Simulation summary

| crystal | case | theory | remark | emission FWHM at 0 K for hole capture in charge state 0 [eV] |
|---|---|---|---|---|
| wurtzite GaN | N vacancy adjacent to Si substituting for Ga (V(N)–Si(Ga)), M_tot = 1 μ_B at q = +1, M_tot = 0 μ_B at q = 0 | HSE06 | the pair isn't bound at some charges; such values missed their lab check | 0.39 |